First-principles data

Calculations on the SiH₂OC(CH₃)(CHC(CH₃)(O)) adsorbate on the Si-terminated IrSi(011) slab (bulk lattice constants b < a < c) with rev-vdW-DF2 (remark: some starts fell apart, so it may be short-lived) yield a d(O_ads–Si_surf), shortest of 1.69 Å, a d(C_ads–Si_surf), shortest of 1.96 Å, a d(Si_ads–Ir_surf), shortest of 2.34 Å, a d(H_ads–Ir_surf), shortest of 1.70 Å, a longest C-C bond length in the adsorbate of 1.52 Å and a longest carbon-oxygen bond length in the adsorbate of 1.44 Å.
Calculations on AlMe2(OiPr) adsorbed on bare NiSi(010), in the setting Pnma, whose b is the shortest axis (molecular adsorption, coverage 0.44 nm⁻²) with vdW-DF2 (remark: the thin slab distorts; the surface is metastable, as it has a lower form; at best metastable, as a reacted form is lower in r2SCAN+rVV10) yield a length of the shortest adsorbate-to-surface O-Si bond of 1.79 Å.
Calculations on the SiOC(CH₃)(CHC(CH₃)(O)) adsorbate on the Si-terminated PtSi(011) slab (bulk lattice constants b < a < c) with rev-vdW-DF2 yield a d(O_ads–Si_surf), shortest of 1.67 Å, a d(C_ads–Si_surf), shortest of 2.00 Å, a d(Si_ads–Pt_surf), shortest of 2.40 Å, a shortest silicon-silicon bond from adsorbate to surface of 2.57 Å, a longest C-C bond length in the adsorbate of 1.53 Å and a longest carbon-oxygen bond length in the adsorbate of 1.47 Å.
Calculations on atomic O adsorbed on 4H-SiC(000-1), with one H on each top C atom (surface coverage 1.02 /nm²) with r²SCAN+rVV10 (remark: at best metastable, as a reacted form is lower in r2SCAN+rVV10; a bond of the surface opens) yield a length of the shortest adsorbate-to-surface O-Si bond of 1.65 Å and a length of the shortest adsorbate-to-surface O-C bond of 1.41 Å.
With rev-vdW-DF2, we obtain for CO2 adsorbed on Si-terminated tetragonal MoSi2(112) a d(O_ads–Si_surf), shortest of 1.80 Å, a d(C_ads–Mo_surf), shortest of 2.14 Å, a d(C_ads–Si_surf), shortest of 2.32 Å and a longest oxygen-carbon bond length in the adsorbate of 1.34 Å.
Calculations on AlMe2(OiPr) adsorbed on bare CoSi2(111), ending in a Si-Co-Si trilayer (molecular adsorption, coverage 0.91 nm⁻²) with rev-vdW-DF2 (remark: at best metastable, as a reacted form is lower in r2SCAN+rVV10) yield a length of the shortest adsorbate-to-surface O-Si bond of 1.75 Å.
With rev-vdW-DF2, we obtain for the SiH₃OCH(CH₃)₂ adsorbate on (021)-oriented C49 TiSi₂ terminated by its Si plane (lattice constants a < c < b) a d(O_ads–Si_surf), shortest of 2.08 Å, an intramolecular C–C bond length of the adsorbed species of 1.51 Å, a r(C–O) within the adsorbate of 1.49 Å, a r(O–Si) within the adsorbate of 1.71 Å and a longest silicon-hydrogen bond length in the adsorbate of 1.49 Å.
With r²SCAN+rVV10, we obtain for atomic O adsorbed on amorphous Si3N4 with 4.3 NH2 and 4.3 NH per nm² (surface coverage 0.86 /nm²) (remark: one small patch, and a learned potential made the glass; the surface is metastable, as it has a lower form; a bond of the surface opens) a length of the shortest adsorbate-to-surface O-Si bond of 1.67 Å and a length of the shortest adsorbate-to-surface O-N bond of 1.48 Å.
Calculations on OH adsorbed on Cl-terminated Si(111), with one Cl on each top Si atom (molecular adsorption, coverage 0.87 nm⁻²) with r²SCAN+rVV10 yield a length of the shortest adsorbate-to-surface O-Si bond of 1.70 Å, an O-H(ads)···Cl hydrogen bond length (shortest, H···Cl) of 2.31 Å and a largest-magnitude change in O-H bond length on adsorption (signed) of 0.009 Å.
Calculations on hexafluoroacetylacetone (enol) adsorbed on amorphous Si2N2O with 1.7 NH2, 3.4 OH and 3.4 NH per nm² (molecular adsorption, coverage 0.85 nm⁻²) with r²SCAN+rVV10 (remark: one small patch, and a learned potential made the glass; the surface is metastable, as it has a lower form; at best metastable, as a reacted form is lower in r2SCAN+rVV10) yield a length of the shortest adsorbate-to-surface O-Si bond of 1.81 Å, a length of the shortest adsorbate-to-surface C-N bond of 1.52 Å, a r_min(H···O), hydrogen bond O–H···O with adsorbate as H donor of 1.75 Å, a largest change in C-C bond length on adsorption of 0.119 Å, a largest-magnitude change in C-O bond length on adsorption (signed) of 0.084 Å and a largest-magnitude change in O-H bond length on adsorption (signed) of -0.027 Å.
Calculations on atomic O adsorbed on amorphous SiO2 with 4.1 Si-CH3 per nm² (coverage 0.69 per nm²) with r²SCAN+rVV10 (remark: one small patch, and a learned potential made the glass; at best metastable, as a reacted form is lower in r2SCAN+rVV10; a bond of the surface opens) yield a length of the shortest adsorbate-to-surface O-Si bond of 1.69 Å and a shortest bond from adsorbate O to surface O of 1.47 Å.